Simulation summary

- amorphous SiO<sub>2</sub> with 4.1 OH/nm², reaction O-[C4H12NSi]* + MoF6 → O-MoF5* + [C4H12NSi]F at a full inhibitor layer of bis(dimethylamino)dimethylsilane (bound by SiMe2(NMe2)2 + H* → SiC4H12N* + C2H7N; 2.1 per nm²), A = 1.45 nm², P = 10 Pa: transition-state theory on rev-vdW-DF2//r2SCAN+rVV10 (remark: not checked against measurements; its electronic state is in doubt; one patch of a glass that a learned potential made; the slab has a lower form; with estimated vibrations) log10 of the net rate per site in s⁻¹ at 250 °C, ignoring competing reactions -16.3, log10 of the net rate per site in s⁻¹ at 400 °C, ignoring competing reactions -12.8, log10 of the net rate per site in s⁻¹ at 550 °C, ignoring competing reactions -10.5